First-principles data

| compound | symmetry | case | experiment | method | result |
|---|---|---|---|---|---|
| trigonal Fe₂UO₆ | No. 162 | - | - | HSE06 hybrid DFT | calculated minimum direct band gap 3.18 eV |
| LiBiS2 | Pnma | - | - | r²SCAN+rVV10 | calculated minimum direct band gap 1.61 eV |
| orthorhombic CaFe₂O₃ | No. 59 | - | - | r²SCAN+U | calculated minimum direct band gap 2.71 eV |
| alpha-rubidium azide | - | no spin | - | r2SCAN meta-GGA | calculated minimum direct band gap 4.70 eV |
| monoclinic AgVNO₅ | No. 5 | - | - | r²SCAN+U+rVV10 | calculated minimum direct band gap 0.75 eV |
| orthorhombic BrF₅ (bromine pentafluoride) | No. 36 | - | - | HSE06 hybrid DFT | calculated minimum direct band gap 5.40 eV |
| tetragonal NiBO₂ | No. 122 | - | - | HSE06 hybrid DFT | calculated minimum direct band gap 2.22 eV; density 5.31 g/cm3 |
| rhombohedral CuCo₃O₄ | No. 166 | - | - | r²SCAN+U | calculated minimum direct band gap 1.25 eV |
| NO2 | P1 | - | - | HSE06 hybrid DFT | calculated minimum direct band gap 3.49 eV |
| AgVP2O7 | P21/c | - | - | r²SCAN+U | calculated minimum direct band gap 1.63 eV |
| monoclinic BaCoO₂ | No. 5 | - | - | HSE06 hybrid DFT | calculated minimum direct band gap 2.19 eV; calculated band gap with SOC 2.18 eV |
| cubic ordered In₀.₂₅Al₀.₇₅As | No. 215 | - | - | HSE06 hybrid DFT | calculated minimum direct band gap 2.18 eV; density 4.26 g/cm3; decomposition energy ΔEd (compound minus competing phases) 12 meV/atom |
| orthorhombic BaZr₂O₅ | No. 65 | - | - | HSE06 hybrid DFT | calculated minimum direct band gap 4.55 eV |
| monoclinic Fe₃ScO₆ | No. 15 | - | - | HSE06 hybrid DFT | calculated minimum direct band gap 3.50 eV; density 4.55 g/cm3; decomposition energy ΔEd (compound minus competing phases) 50 meV/atom |
| Gd2RuO5 | C2/m | - | - | r2SCAN meta-GGA | calculated minimum direct band gap 0.07 eV |
| monoclinic LaYIrO₅ | No. 12 | - | - | HSE06 hybrid DFT | calculated minimum direct band gap 1.55 eV; density 7.31 g/cm3 |
| monoclinic NbVTe₂ | No. 13 | - | - | HSE06 hybrid DFT | calculated minimum direct band gap 1.22 eV; calculated band gap with SOC 1.11 eV |
| trigonal SrFe₄O₇ | No. 162 | - | - | r²SCAN+U | calculated minimum direct band gap 2.54 eV |
| monoclinic ZnAl₂B₂ON₄ | No. 4 | - | - | r2SCAN meta-GGA | calculated minimum direct band gap 2.59 eV |
| monoclinic AlMo₅O₉ | No. 13 | - | - | r²SCAN+U | calculated minimum direct band gap 3.23 eV |
| monoclinic CaAs₂Se₄ | No. 5 | - | - | r2SCAN meta-GGA | calculated minimum direct band gap 1.51 eV |
| CaReO3 | R-3c | - | - | HSE06 hybrid DFT | calculated minimum direct band gap 2.79 eV |
| trigonal Pb₃(PO₄)₂ (lead orthophosphate) | No. 143 | - | Pb3(PO4)2 (low-temperature monoclinic, C2/c): density 7.38 g/cm³ (single crystal, directly measured density) | r²SCANh | calculated minimum direct band gap 4.67 eV; density 6.72 g/cm3; decomposition energy ΔEd (compound minus competing phases) 11 meV/atom |
| Na2GeS3 | Cmc21 | - | - | HSE06 hybrid DFT | calculated minimum direct band gap 3.64 eV |